compound; system; method; remark; quadrupole interaction constant C_Q of the ⁷¹Ga nucleus [MHz]; η_Q
amorphous InGaZnO4 (cooled at 3 K/ps); Ga atom (bonded to 4 O at 1.81 to 1.89 Å), defect-free, quenched sample 2; DFT-r2SCAN; "such values missed their lab check; a learned potential made the glass"; 9.0; 0.86